DFT results

## lautite (CuAsS), (110) face, t_film = 5.3 Å
SevenNet-0 (machine-learned potential) results
specific surface energy: 0.34 J m-2

## InGa2Al2P5 in I-4m2, (100) surface, 5.9 Å film
GGA-PBEsol results
specific surface energy: 0.93 J m-2

## Hf3Si in I4/mmm, #139, (100) face, t_film = 6.2 Å
PET-OMAD-S (machine-learned potential) results
specific surface energy: 1.65 J m-2

## hafnium lead carbide MAX phase, (11-20) face, t_film = 8.3 Å
HSE12s results
remark: doubtful: it includes the strain energy of another functional's geometry
specific surface energy: 2.01 J m-2

## B2 potassium fluoride, (110) face, t_film = 11.2 Å
LDA results
remark: doubtful: it includes the strain energy of another functional's geometry
specific surface energy: 0.45 J m-2

## Hg2CdSe2Te in Cmc2_1, #36, (110) face, t_film = 13.2 Å
SOGGA results
remark: doubtful: it includes the strain energy of another functional's geometry
specific surface energy: 0.20 J m-2

## Ga5Ni4Ru in P4/mmm, #123, (110) face, t_film = 8.3 Å
r2SCAN+rVV10 results
specific surface energy: 1.58 J m-2

## RuMoNb6 in I4/mmm, #139, (100) face, t_film = 4.5 Å
r²SCAN results
specific surface energy: 2.52 J m-2

## LaPd5Ag2 in I4/mmm, (100) surface, 10.4 Å film
r2SCAN+rVV10+SOC results
remark: doubtful: it includes the strain energy of another functional's geometry
specific surface energy: 1.60 J m-2

## L12 Rh3Ti, (111) face, t_film = 8.8 Å
r²SCAN results
specific surface energy: 2.30 J m-2

## beryllium diphosphide in P4_12_12, #92, (001) face, t_film = 12.7 Å
HSEsol results
remark: doubtful: it includes the strain energy of another functional's geometry
specific surface energy: 0.88 J m-2

## cesium hexabromouranate(IV) in Fm-3m, #225, (111) face, t_film = 12.7 Å
r²SCAN results
remark: doubtful: it includes the strain energy of another functional's geometry
specific surface energy: -0.05 J m-2

## InTi2 in P6_3/mmc, #194, (11-20) face, t_film = 7.0 Å
r²SCAN results
specific surface energy: 1.69 J m-2

## MgH2OCl2 in Pnma, #62, (100) face, t_film = 13.2 Å
BLYP results
remark: doubtful: it includes the strain energy of another functional's geometry
specific surface energy: 0.19 J m-2

## NiHfGe in Pnma, #62, (010) face, t_film = 3.8 Å
r²SCAN results
specific surface energy: 2.01 J m-2

## Sn2Ti in Fddd, #70, (010) face, t_film = 9.7 Å
GAM results
remark: doubtful: it includes the strain energy of another functional's geometry
specific surface energy: 0.98 J m-2

## PdMgF6 in R-3, #148, (10-10) face, t_film = 5.8 Å
GGA-PBEsol results
specific surface energy: 0.91 J m-2

## BiFeO4 in I4_1md, #109, (110) face, t_film = 4.8 Å
HSE06 results
remark: doubtful: it includes the strain energy of another functional's geometry
specific surface energy: 0.71 J m-2

## ScPdAg in I4mm, (100) surface, 8.5 Å film
GGA-PBEsol results
specific surface energy: 1.64 J m-2

## Li2RbF3 in I4/mmm, #139, (100) face, t_film = 3.8 Å
PET-MAD-S 1.6 (machine-learned potential) results
specific surface energy: 0.49 J m-2

## CuGd in Pm-3m, #221, (110) face, t_film = 9.7 Å
optPBE-vdW results
remark: doubtful: it includes the strain energy of another functional's geometry
specific surface energy: 1.03 J m-2

## Zr3N2 in R-3c, #167, (0001) face, t_film = 10.4 Å
LDA results
remark: doubtful: it includes the strain energy of another functional's geometry
specific surface energy: 2.75 J m-2

## Co5Fe4 in I4/mmm, #139, (110) face, t_film = 11.9 Å
r²SCAN results
specific surface energy: 2.47 J m-2

## ThCl4 in I41/a, (101) surface, 11.5 Å film
HISS+SOC results
remark: doubtful: it includes the strain energy of another functional's geometry
specific surface energy: 0.11 J m-2

## BiRh6Mg5 in Cmmm, #65, (010) face, t_film = 19.8 Å
r²SCAN results
specific surface energy: 1.79 J m-2

## Au7Pd2Ca3 in C2/m, #12, (100) face, t_film = 4.5 Å
r²SCAN results
specific surface energy: 0.92 J m-2

## PdPt2Ti2 in P4/mbm, #127, (100) face, t_film = 14.6 Å
MACE-MPA-0 (machine-learned potential) results
specific surface energy: 1.78 J m-2

## Sr2Pd2Ga in C2/c, (010) surface, 11.9 Å film
WC results
remark: doubtful: it includes the strain energy of another functional's geometry
specific surface energy: 1.05 J m-2

## Au8V in I4/mmm, #139, (110) face, t_film = 12.3 Å
MACE-MPA-0 (machine-learned potential) results
remark: not the ground state
specific surface energy: 0.75 J m-2

## AlB2-type BaGa2 in P6/mmm, (11-20) surface, 17.5 Å film
HSE06 results
remark: doubtful: it includes the strain energy of another functional's geometry
specific surface energy: 0.89 J m-2

## anticotunnite lithia, (001) face, t_film = 11.7 Å
PET-OMAD-S (machine-learned potential) results
specific surface energy: 0.64 J m-2

## corundum-type indium sesquioxide in R-3c, #167, (11-20) face, t_film = 8.3 Å
HISS results
remark: doubtful: it includes the strain energy of another functional's geometry
specific surface energy: 1.51 J m-2